Calculated properties

Task: estimate the DFT (r2SCAN) result for Ge2InPd7 [I4/mmm].
Answer: ΔHf -0.5 eV atom⁻¹

Q: What does DFT (PBEsol) give for the Fe_I^{×} defect in FeIK2O6 [Fm-3m] (40-atom cell, chemical potentials of the pure elements) (remark: not the ground state)?
A: The formation energy is 0.0 eV.

Q: What does hybrid DFT (HSE06) give for the Zr_Mo defect in AlB2-type molybdenum diboride (Zr doping level: 5.56%)?
A: The density of states within about 0.4 eV of the Fermi energy is 0.385 states/eV per atom.

Task: estimate the DFT (PBEsol) result for Rb2PdO2 [Cmc21].
Answer: vt (polycrystal) 1.742 km/s and ΘD (elastic) 223.0 K

Task: estimate the PBEsol+DMFT result for AuBr6Cs2Mn [I4/mmm].
Answer: maximum dynamically screened moment of a d shell in the paramagnetic state 4.368 Bohr magnetons and instantaneous d-shell moment (maximum over sites) 4.443 Bohr magnetons

Q: What does DFT (r2SCAN) give for the Pt_Mo defect (site 1 of 2) in molybdenum mononitride [P31c] (on 1 of 24 sublattice sites)?
A: The lattice parameter along the a axis is 5.753 Å, the unit-cell parameter c is 5.654 Å and the relative change in volume per atom is 0.869 %.

Q: What does DFT (PBEsol) give for the (001) surface plane of Ag2Mg4Sr [P42/mnm] (t_film = 9.1 Å)?
A: The density of states within about 0.2 eV of the Fermi energy is 0.372 states/eV per atom.

Task: estimate the r²SCAN+D3(BJ) result for a sheet of Hf2S4Te2Zr [C2/m] (2 layers thick).
Answer: ionization energy 5.2 eV

Task: estimate the DFT (PBEsol) result for the (100) surface plane of F2KNO [Pnma] (t_film = 3.4 Å).
Answer: E_vac − E_CBM 2.7 eV

Q: What does hybrid DFT (HSE06) give for a (110) film of RhRuTiZn (ca. 8 Å thick, outermost rhodium exchanged for palladium)?
A: The calculated bandgap energy is 0.0 eV.

Q: What does hybrid DFT (HSE06) give for the (010) surface plane of F2MnO [P21/c] (t_film = 12.3 Å)?
A: The calculated bandgap energy is 1.2 eV.

Task: estimate the DFT (PBEsol) result for the Hg_Cu defect (site 2 of 3) in Ag3Cu3P2S8 [P1] (on 1 of 6 sublattice sites) (remark: doubtful: the moment doesn't fit the electron count, so bands are partly filled on this k-mesh).
Answer: total spin moment ms of the cell 0.876 Bohr magnetons and largest local magnetic moment (spin contribution) 0.120 Bohr magnetons